| Crystal | Symmetry | Method | Cell volume per atom [Å³/atom] |
|---|---|---|---|
| ScZrNi | #69 | r²SCAN | 18 |
| CsBiTa₂O₇ | #25 | r²SCAN | 16 |